First-principles data

DD-RSH-CAM run on ordered In₀.₇₅Al₀.₂₅As (P-43m), interstitial F atom (Fᵢ), an ordered alloy finished: F–Al nearest-neighbour bond length for charge +1 = 1.75 angstrom, F–Al nearest-neighbour bond length for charge -1 = 1.81 angstrom
r2SCAN run on YAl₃N₄ (Cm), interstitial F atom (Fᵢ), an ordered alloy (remark: the guest may have taken a host atom's site) finished: F–Al nearest-neighbour bond length for charge +2 = 1.94 angstrom, F–Al nearest-neighbour bond length for charge +1 = 1.95 angstrom